| Crystal | Space group | Case | Method | Result |
|---|---|---|---|---|
| rhombohedral TlNdSe2 (thallium neodymium selenide) | R-3m, rhombohedral | electrons | r2SCAN + SOC | Seebeck coefficient α for a doping density of 1e+18/cm³ at 600 K -702 μV K⁻¹; Seebeck coefficient α for a doping density of 1e+19/cm³ at 600 K -504 μV K⁻¹; Seebeck coefficient α for a doping density of 1e+20/cm³ at 600 K -308 μV K⁻¹; Seebeck coefficient α for a doping density of 1e+21/cm³ at 600 K -123 μV K⁻¹ |
| chalcopyrite CuGaS2 | I-42d, tetragonal | at 300 kelvin | r2SCAN meta-GGA | median mean free path (MFP) of heat-conducting phonons 220 nm; median velocity of the phonons responsible for heat conduction 2.8 km/s; median τ of heat-carrying phonons 80 ps |
| baddeleyite-type TaON | - | at 600 kelvin | r2SCAN meta-GGA | percentage ratio of third-order to harmonic forces under classical thermal sampling 15; percentage contribution of four-phonon processes to the scattering of heat-carrying phonons 5; percentage contribution of tunneling to thermal conductivity 5 |
| monoclinic Sn2GeF8 | C2/m, monoclinic | - | r2SCAN+rVV10 | mean atomic volume 16 Å^3/atom |